Computed values

DFT (PBEsol) predicts that NiCu (P-6m2, No. 187) has a D(E) averaged from about 0.2 eV below to about 0.2 eV above E_F of 0.898 states/eV per atom, an average Fermi velocity of 3.286 10⁵ m/s, a polarization-averaged intraband plasma energy of 5.469 eV, an unscreened plasma energy in the basal plane of 5.855 eV, a ħω_p,c of 4.603 eV and a direction-averaged ρλ of 6.720 10⁻¹⁶ Ω m².
LDA (VWN) predicts that CuPt (P4/nmm, No. 129) has a D(E) averaged from about 0.2 eV below to about 0.2 eV above E_F of 0.819 states/eV per atom and an average Fermi velocity of 4.258 10⁵ m/s.
DFT (PBEsol) predicts that WV3C4 (P-6m2, No. 187) has a D(E) averaged from about 0.2 eV below to about 0.2 eV above E_F of 0.905 states/eV per atom, a G_H of 170.8 GPa, an E_Hill of 435.2 GPa, a C11 of 519.6 GPa, a C12 of 195.5 GPa and a C13 of 176.2 GPa.
DFT (PBEsol) gives BaMgAg2Zn (Imm2) a D(E) averaged from about 0.2 eV below to about 0.2 eV above E_F of 0.483 states/eV per atom, a polarization-averaged intraband plasma energy of 4.734 eV and a direction-averaged ρλ of 15.64 10⁻¹⁶ Ω m².
r2SCAN+D3(BJ) predicts that Au2SnGeTe4 (Fmm2, No. 42) (fixed Ag2SnGeTe4 cell) has a D(E) averaged from about 0.2 eV below to about 0.2 eV above E_F of 0.091 states/eV per atom.
r2SCAN meta-GGA gives MgPt5P (P4/mmm, No. 123) a D(E) averaged from about 0.2 eV below to about 0.2 eV above E_F of 0.380 states/eV per atom.
SCAN+rVV10 gives CoCuGa2 (I-4m2) a D(E) averaged from about 0.2 eV below to about 0.2 eV above E_F of 0.334 states/eV per atom and an average Fermi velocity of 5.234 10⁵ m/s.
HSE06 hybrid DFT predicts that CuPt2Zn (I-4m2, No. 119) has a D(E) averaged from about 0.2 eV below to about 0.2 eV above E_F of 0.411 states/eV per atom and an average Fermi velocity of 6.521 10⁵ m/s.
DFT-LDA gives MgYPdAu (F-43m, No. 216) a D(E) averaged from about 0.2 eV below to about 0.2 eV above E_F of 0.537 states/eV per atom, an average Fermi velocity of 7.061 10⁵ m/s, a G_H of 20.66 GPa, an E_Hill of 58.25 GPa, a C11 of 137.2 GPa and a C12 of 91.97 GPa.
DFT-LDA predicts that LaAgSi (I4_1md, No. 109) has a D(E) averaged from about 0.2 eV below to about 0.2 eV above E_F of 0.823 states/eV per atom.
WC predicts that Ta2Nb3W (R-3m, No. 166) has a D(E) averaged from about 0.2 eV below to about 0.2 eV above E_F of 0.441 states/eV per atom.
HSE06 hybrid DFT gives HfMo5Ga2 (P-4m2) a D(E) averaged from about 0.2 eV below to about 0.2 eV above E_F of 0.411 states/eV per atom, a G_H of 96.16 GPa, an E_Hill of 251.9 GPa, a C11 of 419.5 GPa, a C12 of 128.4 GPa and a C13 of 124.1 GPa.
BEEF-vdW gives Hg5S4Se (I4/mmm) a D(E) averaged from about 0.2 eV below to about 0.2 eV above E_F of 0.505 states/eV per atom.
HSE06 hybrid DFT gives Ti4C3 (C2/m, No. 12) a D(E) averaged from about 0.2 eV below to about 0.2 eV above E_F of 0.274 states/eV per atom.
HSE06 hybrid DFT predicts that WRu4Al3 (I4/mmm, No. 139) (-0.75% uniaxial strain parallel to [100]) has a D(E) averaged from about 0.2 eV below to about 0.2 eV above E_F of 0.202 states/eV per atom and a uniaxial tensile stress (negative in compression) of -2.897 GPa.
vdW-DF3-opt2 predicts that Sc3NiCu2 (Cmmm, No. 65) (-3% (001) biaxial strain) has a D(E) averaged from about 0.2 eV below to about 0.2 eV above E_F of 0.693 states/eV per atom.